formula	symmetry	system	theory	result
hcp Ag	P6₃/mmc	+1.5% isotropic strain within the (0001) plane	GFN1-xTB (tight binding)	total energy per atom referenced to zero strain 3.148 meV per atom; mean in-plane stress (negative in compression) 1.853 GPa
Y6ScInN8	C2/m	-	DFT (PBEsol)	harmonic mean of the directional hole effective masses 0.528 m0
Ga2AlBN4	P3m1	-	r2SCAN+rVV10	theoretical energy gap 3.0 eV
Al₃N₂P	P3m1	-	DFT (r2SCAN)	cell volume per atom 13 A^3/atom